Computed values

According to DFT (LDA), ScNi2Zn (P4/mmm) (on the lattice of TiNi2Zn) has a density of states within about 0.2 eV of the Fermi level of 0.475 states/eV per atom, a mean Fermi velocity of 4.546 10⁵ m/s, a shear modulus (Hill average) of 57.44 GPa, a Young's modulus (Hill average) of 158.4 GPa, an elastic constant C11 of 244.7 GPa and an elastic constant C12 of 217.4 GPa.
At the DFT-PBEsol level, InLa2O2 (I4/mmm) (biaxial ε∥ = -0.8%, (001) plane) (remark: doubtful: the average over energy may be far from the value at the Fermi level itself, and can even change the other way) shows a density of states within about 0.2 eV of the Fermi level of 0.981 states/eV per atom.
According to rVV10, TiAsS4 (P2/m) has a density of states within about 0.2 eV of the Fermi level of 0.410 states/eV per atom.
According to DFT-PBEsol, ZrTb3P4 (Cmmm) has a density of states within about 0.2 eV of the Fermi level of 3.075 states/eV per atom, a spin polarisation near the Fermi level of -93.86 % and a largest spin moment on one atom of 5.919 μB.
According to PBEsol+SOC, SmKTe2 (R-3m) has a density of states within about 0.2 eV of the Fermi level of 2.288 states/eV per atom, a largest spin moment on one atom of 5.244 μB and a largest orbital moment on one atom, in size of 2.002 μB.
At the DFT-r2SCAN level, KAgCl3 (R-3c) shows a density of states within about 0.2 eV of the Fermi level of 0.267 states/eV per atom.
According to mTASK, Ti4NiGaN2 (P-6m2) (-0.5% uniaxial strain along [1-100]) has a density of states within about 0.2 eV of the Fermi level of 0.587 states/eV per atom.
According to DFT-PBEsol, Co2RuMgC (P4/mmm) (biaxial ε∥ = -3%, (001) plane) has a density of states within about 0.2 eV of the Fermi level of 0.910 states/eV per atom, a largest spin moment on one atom of 0.000 μB, an energy relative to the unstrained cell of 23.55 meV/atom and a mean in-plane stress, positive in tension of -13.91 GPa.
According to BEEF-vdW, CuFe3O (Pm-3m) has a density of states within about 0.2 eV of the Fermi level of 0.787 states/eV per atom, a spin polarisation near the Fermi level of -78.65 %, a shear modulus (Hill average) of 67.43 GPa, a Young's modulus (Hill average) of 176.4 GPa, an elastic constant C11 of 284.3 GPa and an elastic constant C12 of 88.17 GPa.
At the DFT-PBEsol level, NiAs-type AlAs (ε_[0001] = +2%, uniaxial) shows a density of states within about 0.2 eV of the Fermi level of 0.238 states/eV per atom, a mean Fermi velocity of 6.093 10⁵ m/s and a uniaxial stress, positive in tension of 2.300 GPa.
According to DFT-HSE06, Pb2H3Br (P-3m1) has a density of states within about 0.2 eV of the Fermi level of 0.011 states/eV per atom.
According to DFT-PBEsol, Sr2Pd2Al (Fdd2) (+1% biaxial strain in the (001) plane) has a density of states within about 0.2 eV of the Fermi level of 0.537 states/eV per atom, an energy relative to the unstrained cell of 1.257 meV/atom and a mean in-plane stress, positive in tension of 0.979 GPa.
According to r2SCAN+D3(BJ)-ATM, Pt2TiS2Se4 (P3m1) (under 1.5 GPa pressure) has a density of states within about 0.2 eV of the Fermi level of 0.231 states/eV per atom.
At the r2SCAN+D3(BJ)-ATM level, Ti2W3Ta3 (Immm) (under 16 GPa pressure) shows a density of states within about 0.2 eV of the Fermi level of 0.955 states/eV per atom.
At the DFT-r2SCAN level, GaAgSc (P-6m2) shows a density of states within about 0.2 eV of the Fermi level of 0.673 states/eV per atom and a mean Fermi velocity of 4.453 10⁵ m/s.
According to vdW-DF3-opt2, Ga2ZnV (I-4m2) has a density of states within about 0.2 eV of the Fermi level of 0.498 states/eV per atom and a mean Fermi velocity of 3.654 10⁵ m/s.
At the DFT (LDA) level, W2MoS4Se2 (P-3m1) shows a density of states within about 0.2 eV of the Fermi level of 0.430 states/eV per atom.
According to OFR2, IrMo2O6 (P-3m1) (under 7.5 GPa pressure) (remark: not the ground state) has a density of states within about 0.2 eV of the Fermi level of 0.239 states/eV per atom, a spin polarisation near the Fermi level of -33.55 % and a largest spin moment on one atom of 1.702 μB.
At the DFT-r2SCAN level, Hg4Sr2Ba (Immm) (biaxial ε∥ = -1.5%, (001) plane) shows a density of states within about 0.2 eV of the Fermi level of 0.752 states/eV per atom, an energy relative to the unstrained cell of 1.998 meV/atom and a mean in-plane stress, positive in tension of -0.630 GPa.
According to sX-LDA, NbTaSc (P3m1) has a density of states within about 0.2 eV of the Fermi level of 1.012 states/eV per atom and a mean Fermi velocity of 3.477 10⁵ m/s.
At the DFT-PBEsol level, Fe5Te4 (I4/m) shows a density of states within about 0.2 eV of the Fermi level of 0.814 states/eV per atom, a spin polarisation near the Fermi level of -21.99 % and a largest spin moment on one atom of 2.312 μB.
At the DFT (LDA) level, Al3GaAsSb3 (P3m1) (biaxial ε∥ = +1%, (10-10) plane) (remark: doubtful: the k-mesh, or the interpolation on it, may be too coarse) shows a density of states within about 0.2 eV of the Fermi level of 0.036 states/eV per atom.
At the DFT-HSE06 level, Y3O (P6_322) shows a density of states within about 0.2 eV of the Fermi level of 0.937 states/eV per atom.
At the vdW-DF-C09 level, AgAuBa (C2/m) (ε_[100] = -1.5%, uniaxial) shows a density of states within about 0.2 eV of the Fermi level of 0.393 states/eV per atom.
At the DFT-PBEsol level, Sb3Te2S2 (C2/m) shows a density of states within about 0.2 eV of the Fermi level of 0.434 states/eV per atom.
At the DFT-r2SCAN level, VFeSc2O6 (R3) (under biaxial strain of -2.4% in the (0001) plane, other dimensions fixed) (remark: doubtful: the run may have ended in a false, metastable or unconverged electronic or spin state) shows a density of states within about 0.2 eV of the Fermi level of 0.787 states/eV per atom, a spin polarisation near the Fermi level of 0.04 %, a largest spin moment on one atom of 3.793 μB, an energy relative to the unstrained cell of 36.64 meV/atom and a mean in-plane stress, positive in tension of -13.40 GPa.
According to DFT-PBEsol, KZr3O6 (Cm) has a density of states within about 0.2 eV of the Fermi level of 0.452 states/eV per atom.
At the DFT-r2SCAN level, B2 AlRh (biaxial ε∥ = +1%, (110) plane) shows a density of states within about 0.2 eV of the Fermi level of 0.278 states/eV per atom, a mean Fermi velocity of 5.632 10⁵ m/s, an energy relative to the unstrained cell of 3.099 meV/atom and a mean in-plane stress, positive in tension of 3.796 GPa.
At the vdW-DF3-opt1 level, Ga2ZnCuZr4 (R-3m) shows a density of states within about 0.2 eV of the Fermi level of 0.771 states/eV per atom.
According to DFT-r2SCAN, Sn4AuPt3Ba2 (P-4m2) has a density of states within about 0.2 eV of the Fermi level of 0.461 states/eV per atom.
According to DFT-HSE06, Co2Sb3 (R-3c) has a density of states within about 0.2 eV of the Fermi level of 0.481 states/eV per atom.
At the mBEEF level, B27-TiB (biaxial ε∥ = -1.2%, (010) plane) shows a density of states within about 0.2 eV of the Fermi level of 0.458 states/eV per atom.